We ran optB88-vdW on SrY2S3 in P-3m1 (P3m1 order with 33% unlike pairs) (remark: doubtful: it includes the strain energy of another functional's geometry) and found that its energy relative to the P-3m1 order with 33% unlike pairs is 4.433 meV/atom.